Formula, Case, Theory, Shortest bond length from Ge to the ligand's carboxyl O [Å], Longest bond length from Ge to the ligand's carboxyl O [Å], Bond length from Ge to hydroxide [Å]
[Ge(C₂O₄)₂(OH)₂]²⁻(aq), "octahedral, singlet, ligand bound by 4 carboxyl O; ligand, in any protonation state: oxalate", B3LYP-D4/C-PCM with no outer waters, 1.949, 1.990, 1.825